Calculated properties

When the point defect Nb_U in double perovskite MgO6Sr2U is calculated with r²SCAN with HSE06 band edges, the E_ZPL (electron capture, initial charge 0) is 2.98 eV, the E_rel (e⁻ capture at q = 0) is 1.09 eV, the mean energy of the phonons coupled to electron capture by a center of charge 0 is 50 meV, the S (Huang–Rhys, lower bound) for e⁻ capture at q = 0 is 21.9, the classical energy barrier to non-radiative electron capture by the defect in charge state 0 is 0.82 eV and the photoluminescence peak energy for radiative recombination of a conduction-band electron with the defect in charge state 0 is 1.89 eV.

We ran r²SCAN with HSE06 band edges on the point defect Cl_O in La2O6W [Pmn21, orthorhombic] (2a site at (0, 0.45, 0.54)) (remark: further charges may be stable) and found that its zero-phonon line for hole capture in charge state 0 is 3.29 eV, its Franck–Condon shift for hole capture at charge 0 is 0.96 eV, its average phonon energy for hole capture in charge state 0 is 68 meV, its lower bound on the HR factor for hole capture at charge 0 is 14.0, its classical barrier for nonradiative hole capture in charge state 0 is 1.43 eV and its Eem (radiative h⁺ capture, initial charge 0) is 2.34 eV.